Within r2SCAN, Ba2Ge4Ni2SbSn (Amm2) is found to have a DOS near E_F (about ±0.2 eV) of 0.356 states/eV per atom. Mg4Ra2SSe5 (C2) was studied in PET-MAD-S 1.6 (machine-learned potential), where its Hill shear modulus equals 27.55 GPa, its polycrystalline Young's modulus (Hill) equals 69.34 GPa, its highest Gamma-point phonon wavenumber of the calculated cell equals 304.6 cm⁻¹, its alloy formation enthalpy from the Immm parent compounds RaMg2S3 and RaMg2Se3 equals 2.634 meV per atom, its Hill-averaged Poisson ratio equals 0.259 and its longitudinal sound speed in the polycrystalline material equals 4.106 km s⁻¹. SeTi3 (Cmcm) was studied in r2SCAN (remark: without LO-TO splitting), where its highest optical phonon frequency at Γ equals 300 cm⁻¹. Within PBEsol+DMFT, Hf3SSe7Ti (P3m1) is found to have a maximum PM-phase persistent d-shell moment of 0.039 Bohr magnetons and a largest instantaneous d-shell moment m_inst of 1.443 Bohr magnetons. AsCa2Rh3 (R-3m) was studied in HSE12s, where its bulk modulus B equals 128 GPa. Within PBEsol, SiV (P2_13) (remark: without LO-TO splitting) is found to have a highest optical phonon frequency at Γ of 474 cm⁻¹. AlGeNi (F-43m) (at 12 GPa) was studied in LDA, where its min. optical phonon freq. at Γ (imag. as negative) equals 245.5 cm⁻¹. B2Cl3I3 (Pm) was studied in r2SCANh, where its calculated smallest valence-to-conduction band gap at the same k-point equals 4.366 eV.